Computed values

low-density amorphous InGaZnO4 (5.53 g/cm³), Ga atom (bonded to 6 O; to 5 O without the defect; 3.51 Å from the defect) at interstitial H (charge -1; as H on metal; nearest metals Ga at 1.6 Å, Zn at 1.7 Å, Ga at 3.1 Å, Ga at 3.1 Å and Ga at 3.1 Å) by r²SCAN (remark: not checked against measurements; a learned potential made the glass; usually not the lowest form at this charge; without the cell's charged background, about 0.2 eV higher per unit of positive charge; with the core hole its sign may differ) -> Ga 1s binding energy shift in the initial-state approximation, relative to the Ga mean in the pristine film 0.04 eV, initial-state contribution to the Ga 1s binding energy shift, referenced to the same atom with no defect present -0.14 eV